Computed values

| Formula | Symmetry | Case | Functional | Result |
|---|---|---|---|---|
| WGe2 | I4/mmm | - | LDA+SOC | density of states within about 0.2 eV of the Fermi energy 0.292 states/eV per atom; average Fermi velocity 4.597 10⁵ m/s |
| Re2SSeTe2 | P3m1 | on the lattice of W2SSeTe2 | TPSS | density of states within about 0.2 eV of the Fermi energy 0.985 states/eV per atom |